We ran r2SCAN on Sn<sub>5</sub>In<sub>2</sub> (space group Immm) and found that its 5p-projected electron count per Sn site in the occupied bands is 2.3 and its occupied Sn 5p band center relative to the Fermi level is -3.19 eV.
When Al<sub>4</sub>Ba (space group I4/mmm) is calculated with r2SCAN, the 5p-projected electron count per Ba site in the occupied bands is 5.9, the occupied Ba 5p band center relative to the Fermi level is -13.66 eV, the 3p-projected electron count per Al site in the occupied bands is 2.4 and the occupied Al 3p band center relative to the Fermi level is -2.96 eV.